Simulation summary

Dy₃Sb₂Te(001) surface in Immm | r²SCAN+rVV10 | surface energy: 1.0 J/m²
AgMg₂InTe₄ in I-42m | NEVPT2 | position of the ⁴A_2(⁴F) → ⁴T_1(⁴F) band of Co²⁺: 0.675 eV | energy of the ⁴T_1(⁴P) absorption band of Co²⁺: 2.26 eV
Bi₅O₄F₇ in Aea2 | DFT-HSE06 | computed minimum direct band gap: 4.42 eV
NbAs in Fm-3m | DFT-r2SCAN | net magnetic moment μ: 0.0 μB per atom
CrB-type VB(010) surface | DFT-r2SCAN | surface energy: 4.1 J/m²
Cu2InBTe4 in I-4 | derived from a search for surface states (r²SCAN) (remark: may differ on a face or cut of like energy) | surface-to-bulk band gap ratio (semilocal DFT): 75 %
FeSe₂ in P1 | DFT-r2SCAN | theoretical density: 5.00 g/cm3 | cohesive energy (E_coh): 3.39 eV/atom | density of states at the Fermi energy: 0.317 per eV per atom [measured: FeSe2 (Pnnm): density = 7.134 g/cm³ (300 K)]
Nb₃Bi(111) surface in Pm-3n | DFT-r2SCAN | surface energy: 1.9 J/m²